Simulation summary

oxygen vacancy near the a-ZrO₂/a-Al₂O₃ interface, 0.1 Å into the amorphous Al2O3 from interface 1 by HISS (remark: one site in one model; includes a wider rearrangement of the stack; a lower structure may be missing; the same calculation in HSE06 missed its lab check) => thermodynamic charge-state transition energy (+2/0) measured from the valence band top of amorphous ZrO₂ 4.74 eV